Compound & Symmetry & Theory & States at the Fermi level [per eV per atom] \\
\hline
RhNb5Te12 & C2/m & r²SCAN+rVV10 & 0.44 \\
Ba2Au3InGa4 & P-4m2 & r2SCAN & 0.47 \\
CaNi2O4 & Cmcm & r²SCAN+U & 0.17 \\
Ta5W4Fe & P4/mmm & r2SCAN & 0.58 \\
C15 PuRu2 & - & r2SCAN & 1.45 \\
La2Pd3Sn5 & Ibam & r2SCAN & 0.33 \\
CeY2N3 & P-3m1 & r2SCAN & 0.33 \\
MgPd6Pt & P4/mmm & r2SCAN & 1.29 \\
Ta5Nb2Mn & Pbam & r2SCAN & 1.04 \\
BaAu & Pnma & r2SCAN & 0.64 \\
VRh3 & Pmmn & r2SCAN & 0.85 \\
PdCu5 & Amm2 & r2SCAN & 0.31 \\
TiMo2GaC2 & P6_3/mmc & r2SCAN & 0.43 \\
La2CoGaSn & P4/mmm & r2SCAN & 0.48 \\
Ni3B & I-4 & r2SCAN & 0.67 \\
Pt2CuZn & Fm-3m & r2SCAN & 0.16 \\